{"formula": "SnSiO4", "sg": "P-421m", "xc": "r2SCAN+rVV10", "atomic volume [Å^3/atom]": 9.8}